Crystal; Symmetry; System; Method; Remark; Result
Cu2Sb; P4/nmm; -; optB88-vdW; -; N(E) within ~0.2 eV of E_F 0.317 states/eV per atom
Al6InSb3As4; C2/m; -; PBEsol; -; volume per atom 21 Å³/atom
ScHfP2; P4/mmm; -; BEEF-vdW; -; elastic Debye temperature θ_D 435.1 K
ZnSr2BaSi2O8; P-3m1; (11-20) plane strained biaxially by -1.5%; PBEsol; -; "strain energy 4.296 meV/atom; mean in-plane normal stress in the tension-positive convention -3.630 GPa"
Ag2Sc3Mg; P4/mmm; lattice parameters set to MgSc3Pd2 values; HSE06; -; computed E_gap 0.0 eV
Sn4AuCo; P4/mmm; -; SOGGA; -; N(E) within ~0.4 eV of E_F 0.495 states/eV per atom
PbSi7C2Ge6; Imm2; -; PBEsol; -; volume per atom 19 Å³/atom
WRu; Pmma; -; PBEsol; -; "N(E) within ~0.2 eV of E_F 1.056 states/eV per atom; mean Fermi velocity ⟨v_F⟩ 3.775 10⁵ m/s; directionally averaged bare plasma frequency 6.610 eV; ρ × λ (directional average) 5.936 10⁻¹⁶ Ω m²"
Cs2NaRhF6; Fm-3m; -; r2SCAN; -; formation enthalpy -2.6 eV atom⁻¹
KNaYScSe4; P2/m; -; HSE06; -; computed lowest direct bandgap 2.520 eV
GaLi2LuS4; I-4; -; DD-RSH-CAM+SOC; -; computed lowest direct bandgap 5.314 eV
PtV5; Cmmm; -; PBEsol; without LO-TO splitting; top zone-centre optical mode 296 cm^-1
CuGaCl4; I-4; +2% biaxial strain in the (001) plane, other dimensions held; PBEsol; -; "lowest zone-centre optic mode frequency (negative when imaginary) 48.98 cm^-1; orientationally averaged electronic relative permittivity ε_r,∞ 3.302; orientationally averaged refractive index in the long-wavelength limit 1.817; double refraction (n_e − n_o) 0.081"
Mn3Nb2Si; R-3m; -; mBEEF; -; "N(E) within ~0.2 eV of E_F 0.857 states/eV per atom; spin polarization ratio near the Fermi energy -14.70 %; largest local spin magnetic moment μ_spin 1.988 Bohr magnetons"
CuAg3Cl4; I-42m; (100) plane strained biaxially by +1.2%; r2SCAN; without LO-TO splitting; top zone-centre optical mode 233 cm^-1
A15 SnV3; -; (001) plane strained biaxially by -0.5%; HSE06; -; lowest zone-centre optic mode frequency (negative when imaginary) 91.66 cm^-1
Ga2AuLa; R-3m; (0001) plane strained biaxially by -1.5%; r2SCAN; without LO-TO splitting; top zone-centre optical mode 190 cm^-1
CuRu2W; P4/mmm; -; LDA; -; volume per atom 13 Å³/atom
33R-SiC; -; (0001) plane strained biaxially by -1.5%; r2SCAN; -; "strain energy 9.384 meV/atom; mean in-plane normal stress in the tension-positive convention -9.986 GPa"
RhZr2Mg; P4mm; -; PBEsol+DMFT; -; "largest screened d-shell local moment in the paramagnetic phase 0.041 Bohr magnetons; max. instantaneous d moment 1.131 Bohr magnetons; quasiparticle mass enhancement factor m*/m_b 1.017"
Ni3ZnY2; R-3m; -; r2SCAN; -; volume per atom 16 Å³/atom
Ga2AlNAs2; P3m1; on the lattice of In2AlNAs2; r2SCAN+SOC; -; N(E) within ~0.2 eV of E_F 0.101 states/eV per atom
Y3MgN; Pm-3m; (001) plane strained biaxially by -3%; PBEsol; -; lowest zone-centre optic mode frequency (negative when imaginary) 118.2 cm^-1
Nb4N2PAs; P-6m2; -; MACE-MPA-0 (machine-learned potential); -; bulk modulus B 273 GPa